DFT-r2SCAN gives an O atom (bonded to 3 In and 1 Ga; 3.99 Å from the defect) at an O vacancy holding one H (charge +1; as H on metal; the missing O was bonded to 1 In and 2 Ga; nearest metals Ga at 1.9 Å, Ga at 2.1 Å, In at 2.3 Å, Zn at 2.8 Å and Zn at 3.1 Å) in amorphous-phase InGaZnO$_{4}$ (remark: not checked against measurements; a learned potential made the glass; includes a lasting rearrangement of the glass; without the cell's charged background, about 0.2 eV higher per unit of positive charge; with the core hole its sign may differ) an initial-state O 1s core-level binding energy shift relative to the O average in the defect-free film of -0.27 eV and an initial-state O 1s core-level binding energy shift relative to the same atom in the defect-free structure of 0.10 eV.
DFT-r2SCAN predicts that an O atom (bonded to 1 In and 2 Ga; 3.54 Å from the defect) at an O vacancy holding one H (charge +1; as H on metal; the missing O was bonded to 1 In and 2 Ga; nearest metals Ga at 2.0 Å, In at 2.0 Å, Ga at 2.4 Å, Ga at 3.5 Å and Zn at 3.5 Å) in amorphous oxide with a metal composition of In:Ga:Zn = 2:3:1 (remark: not checked against measurements; a learned potential made the glass; without the cell's charged background, about 0.2 eV higher per unit of positive charge; with the core hole its sign may differ) has an initial-state O 1s core-level binding energy shift relative to the O average in the defect-free film of -0.09 eV and an initial-state O 1s core-level binding energy shift relative to the same atom in the defect-free structure of 0.08 eV.
DFT-r2SCAN predicts that an O atom (bonded to 2 In and 1 Ga; 3.56 Å from the defect) at an O vacancy (charge +2; the missing O was bonded to 2 In, 1 Ga and 1 Zn; nearest metals Ga at 2.1 Å, Zn at 2.4 Å, In at 2.4 Å, In at 2.6 Å and Ga at 3.2 Å) in amorphous oxide with a metal composition of In:Ga:Zn = 2:1:2 (remark: not checked against measurements; a learned potential made the glass; without the cell's charged background, about 0.2 eV higher per unit of positive charge; with the core hole its sign may differ) has an initial-state O 1s core-level binding energy shift relative to the O average in the defect-free film of 0.47 eV and an initial-state O 1s core-level binding energy shift relative to the same atom in the defect-free structure of -0.03 eV.
DFT-r2SCAN predicts that an O atom (bonded to 3 Ga; 3.22 Å from the defect) at an O vacancy (charge +2; the missing O was bonded to 1 In, 2 Ga and 1 Zn; nearest metals Ga at 2.4 Å, Zn at 2.5 Å, In at 2.5 Å, Ga at 2.8 Å and Ga at 3.6 Å) in amorphous In-Ga-Zn oxide (In:Ga:Zn = 1:2:1) (remark: not checked against measurements; a learned potential made the glass; without the cell's charged background, about 0.2 eV higher per unit of positive charge; with the core hole its sign may differ) has an initial-state O 1s core-level binding energy shift relative to the O average in the defect-free film of -0.04 eV and an initial-state O 1s core-level binding energy shift relative to the same atom in the defect-free structure of -0.16 eV.